formula	space group	method	result
C23H30O9	#1	r2SCAN+rVV10	n(C 2p) per atom summed over filled states 2.7; band center ε_2p − E_VBM of occupied C states -4.76 eV; n(H 1s) per atom summed over filled states 0.7; band center ε_1s − E_VBM of occupied H states -4.78 eV; n(O 2p) per atom summed over filled states 4.5; band center ε_2p − E_VBM of occupied O states -3.72 eV
Ga4MnZnS8	#5	r2SCAN	elastic modulus c46 0.0 GPa
Au2PtMg6	#71	r2SCAN	NN Mg–Pt separation 2.68 Å; NN Mg–Au separation 2.76 Å
Bi2Ca2Sr2Se	#139	r2SCAN+rVV10	m*_DOS (electrons) 0.14 mₑ; effective DOS Nc (T = 300 K) 1.4e+18 per cm³; gap to the next-higher conduction band 0.26 eV; hole effective mass 0.40 mₑ; hole DOS effective mass 0.80 mₑ; Nv at 300 K 1.8e+19 per cm³
Ti3CrSe8	#166	r2SCAN+rVV10	Cr 3d PDOS at EF (states/eV/Cr atom) 0.38; Ti 3d PDOS at EF (states/eV/Ti atom) 0.21; Se 4p PDOS at EF (states/eV/Se atom) 0.34
Y6SbP3S2	#12	r2SCAN	spectral reflectance R(λ) at 450 nm 30 %; spectral reflectance R(λ) at 550 nm 25 %; spectral reflectance R(λ) at 633 nm 23 %; spectral reflectance R(λ) at 650 nm 23 %
ZrTiCSe	P63mc	r2SCAN	bare plasma frequency ωpl 2.71 eV; root-mean-square Fermi velocity 4.16 ×10⁵ m/s; figure of merit ρ0λ 32.4 ×10⁻¹⁶ Ω m²; lowest plasma frequency ωp 2.17 eV; maximum plasma energy ħω_p 2.93 eV; resistivity scaling figure of merit ρλ for the best axis 27.0 ×10⁻¹⁶ Ω m²
CrAgP2Se6	#5	r2SCAN+rVV10	average Bader volume per Ag atom 19.0 Å^3; average Bader volume per Cr atom 11.1 Å^3; average Bader volume per P atom 14.8 Å^3; average Bader volume per Se atom 28.9 Å^3
Zn3Ca2Si	#69	r2SCAN	real dielectric function ε1(633 nm) -5.8; imaginary dielectric function ε2(633 nm) 18
ordered Cd0.5Zn0.5In2O4	#160	r2SCAN	basal-plane hole effective mass 4.5 mₑ; effective hole mass along the crystallographic c axis 3.0 mₑ
C13H12MnN8	#2	r2SCAN+rVV10	magnetic moment per atom 0.00 μB per atom
InCu2LaSi	#129	r2SCAN	absorptive part of the interband relative permittivity at 3 eV 13; absorptive part of the interband relative permittivity at 5 eV 7.7
ZnSc4GeC2	#187	r2SCAN	ρλ figure of merit along the worst transport axis 289 ×10⁻¹⁶ Ω m²; spin polarization P of the electric current -11 %
C26H20B2Br2N4O4	#2	r2SCAN+rVV10	principal component of the electric field gradient at the boron site 3.02 ×10²¹ V/m²; boron electric field gradient (EFG) asymmetry parameter 0.39; magnitude of e²qQ/h at the B site 2.96 MHz; frequency of the uppermost B NQR line 1.52 MHz; principal component of the electric field gradient at the bromine site 70.9 ×10²¹ V/m²; bromine electric field gradient (EFG) asymmetry parameter 0.11
PdRh2RuLa6	#146	r2SCAN	average La Bader charge 1.11 e; average Ru Bader charge -1.77 e; average Rh Bader charge -1.71 e; average Pd Bader charge -1.50 e
Pt4FeY2Si3	#115	r2SCAN	log-log slope of magnetic moment versus volume 0.60; bulk modulus −V(∂P/∂V) 164 GPa
Al3Cu3ZrSc2	#38	r2SCAN	spectral reflectance R(λ) at 450 nm 57 %; spectral reflectance R(λ) at 550 nm 54 %; spectral reflectance R(λ) at 633 nm 55 %; spectral reflectance R(λ) at 650 nm 55 %
CuPd2La	#62	r2SCAN	real dielectric function ε1(633 nm) 3.9; imaginary dielectric function ε2(633 nm) 19
Os2Ca2Ge2C	#12	r2SCAN	formation energy per atom -0.48 eV per atom
Al3Zr5Sc	#193	r2SCAN	bulk modulus 101 GPa
Al8Mg3La	#156	r2SCAN	principal component of the electric field gradient at the lanthanum site -0.15 ×10²¹ V/m²; lanthanum electric field gradient (EFG) asymmetry parameter 0.00; magnitude of e²qQ/h at the La site 0.765 MHz; frequency of the uppermost La NQR line 0.164 MHz
Pt3Ge	I4/mcm	r2SCAN	formation energy per atom -0.31 eV per atom
Pt4Ni7Ta	#2	r2SCAN	formation energy per atom -0.22 eV per atom
PaFe2LaO8	#119	r2SCAN+U shifted to the HSE06 gap	long-wavelength limit of the optical refractive index n∞ 2.29; high-frequency dielectric constant ε∞ 5.23; refractive index n (λ = 589 nm) 2.65; Δn (long-wavelength limit) 0.222; 589 nm birefringence 0.389; photon energy hν at the 1 per micron onset of direct absorption 2.15 eV